First-principles data

Formula, System, Theory, Remark, Initial-state O 1s binding energy relative to the average for oxygen in the defect-free film [eV], Initial-state O 1s core-level binding energy shift relative to the same atom in the defect-free structure [eV]
InGaZnO4 (amorphous), "O atom (bonded to 1 In, 1 Ga and 1 Zn; 3.25 Å from the defect) at an O vacancy (charge 0; the missing O was bonded to 1 In, 1 Ga and 2 Zn; nearest metals Zn at 1.5 Å, Ga at 2.0 Å, Zn at 2.3 Å, In at 2.9 Å and Ga at 3.3 Å)", r²SCAN, not checked against measurements; a learned potential made the glass; with the core hole its sign may differ, -0.59, 0.15